Simulation summary

hydroxylated α-cristobalite SiO2(101) (single silanols, 4.9 OH/nm²), C atom (in C8H21HfN2O2; bonded to 2 H, O and C; one of 2 alike) of the adsorbed product of the step O-Hf(NEtMe)3* + glycol → O-Hf(NEtMe)2(OCH2CH2OH)* + HNEtMe (earlier: Hf(NEtMe)4 binds at O-H and loses NEtMe as HNEtMe), coverage = 0.61/nm2 | HSE06 ΔSCF on r²SCAN+rVV10 geometries (remark: its lab check passed, but had no case like this; the product may have lower forms) | C 1s core-level binding energy (CLBE, from the surface's pre-adsorption vacuum level, aligned to one measured peak): 292.42 eV
H/Ru(0001) (1 ML, fcc hollow), C atom (in C7H20NSi, which has no bond to the surface; bonded to 3 H and C; one of 2 alike) of reacted SiMe3(NEt2) (turned into C7H20NSi (with H from the slab, with no bond to the surface)), coverage = 0.99/nm2 | RPBE ΔSCF on r²SCAN+rVV10 geometries (remark: its lab check passed, but had no case like this; other products may be lower; the hole is probably overscreened in this small cell; a charge-transfer final state, so the main line may lie higher) | carbon 1s electron binding energy below the Fermi level after calibration against a single experimental peak: 286.20 eV
Mo(110) with one threefold-site O atom per two top-layer Mo atoms (2×1 periodicity), C atom (bonded to 3 H and C) of intact adsorbed EtCOOH, coverage = 0.89/nm2 | PBEsol ΔSCF on r²SCAN+rVV10 geometries (remark: its lab check passed, but had no case like this) | carbon 1s electron binding energy below the Fermi level after calibration against a single experimental peak: 285.19 eV
surface-hydroxylated m-HfO2(-111) (2.3 OH_t and 2.3 OH_br per nm²), C atom (in C3H7Cl2Si; bonded to 2 H, C and Si) of reacted Si(nPr)Cl3 (split into C3H7Cl2Si (on Hf and O) and Cl (on Hf)), coverage = 0.76/nm2 | PBEsol ΔSCF on r²SCAN+rVV10 geometries (remark: its lab check passed, but had no case like this; other products may be lower) | C 1s core-level binding energy (CLBE, from the surface's pre-adsorption vacuum level, aligned to one measured peak): 289.37 eV